[DFT (PBEsol)] polar orthorhombic (Pca21) ZrO₂ with Sc on 12.5% of the cation sites and Nb on 12.5% of the cation sites, 0 GPa, Zr₂₄Sc₄Nb₄O₆₄ quasirandom supercell, single configuration (remark: not checked against measurements): lattice parameter a = 5.236 Å, lattice constant b = 5.017 Å, c-axis lattice parameter = 5.046 Å
[DFT-LDA] polar orthorhombic (Pca21) HfO2 with Gd on 6.25% of the cation sites and compensating vacancies on 1.56% of the O sites, (001) film at +1% biaxial strain, one quasi-random Hf30Gd2O63 cell (remark: not checked against measurements): lattice parameter a = 5.251 Å, lattice constant b = 5.046 Å, c-axis lattice parameter = 4.996 Å
[DFT (PBEsol)] rutile TiO2, (100) film at +1% biaxial strain, space group Pnn2, the ideal rutile cell's axes (remark: not checked against measurements): lattice parameter a = 4.540 Å, lattice parameter b = 4.639 Å, c-axis lattice constant = 2.969 Å, V_cell/Z = 31.26 Å3
[r²SCAN+rVV10] (101̄0)-plane 180° domain wall of wz-Ga₀.₇₅₀In₀.₂₅₀N, IDB* (zigzag) domain wall, one random supercell of 216 sites, no configurational averaging: single-domain lattice parameter a = 3.266 Å, unit-cell parameter c in the single-domain state = 5.303 Å
[DFT-LDA] sphalerite-type GaN with B occupying 8.33% of the cation sublattice, 0 GPa, Ga₄₄B₄N₄₈ quasirandom supercell, single configuration (remark: not checked against measurements): lattice parameter a = 4.384 Å
[DFT-LDA] wurtzite AlN with Sc on 27.1% of the cation sites, (0001) film at -1% biaxial strain, one quasi-random Al35Sc13N48 cell (remark: not checked against measurements): lattice parameter a = 3.179 Å, c-axis lattice parameter = 5.006 Å
[DFT-LDA] Lu-substituted AlN in the rocksalt structure (Lu cation-site fraction 33.3%), 0 GPa, Al₃₂Lu₁₆N₄₈ quasirandom supercell, single configuration (remark: not checked against measurements): lattice parameter a = 4.292 Å
[DFT (PBEsol)] polar orthorhombic (Pca21) ZrO2 with Sc on 3.12% of the cation sites and Cl on 1.56% of the anion sites, stress-free, one quasi-random Zr31ScO63Cl cell (remark: not checked against measurements): lattice parameter a = 5.269 Å, lattice constant b = 5.062 Å, c-axis lattice parameter = 5.080 Å
[DFT (PBEsol)] rutile TiO2 with 1 Si for Ti in 8 formula units, (110) film clamped to the lattice of IrO2, space group Cm, the ideal rutile cell's axes a ≤ b (remark: not checked against measurements; for one orientation of the dopants): lattice parameter a = 4.470 Å, lattice parameter b = 4.470 Å, c-axis lattice constant = 3.154 Å, V_cell/Z = 31.51 Å3, max. cell-angle deviation from 90° = 1.2 deg
[DFT (PBEsol)] wurtzite ZnO alloyed with Be at 8.33% of the cation sites, 0 GPa, Zn₄₄Be₄O₄₈ quasirandom supercell, single configuration (remark: not checked against measurements): lattice parameter a = 3.182 Å, c-axis lattice parameter = 5.139 Å
[DFT (PBEsol)] Ga-substituted Al₀.₈₃Sc₀.₁₇N in the rocksalt structure (Ga cation-site fraction 16.7%), 0 GPa, Al₃₂Sc₈Ga₈N₄₈ quasirandom supercell, single configuration: lattice parameter a = 4.160 Å
[DFT (PBEsol)] zinc-blende Al₀.₆₇Sc₀.₃₃N with charge-compensating vacancies on 4.17% of the cation sublattice and 4.17% of the N sublattice, 0 GPa, Al₃₀Sc₁₆N₄₆ quasirandom supercell, single configuration: lattice parameter a = 4.529 Å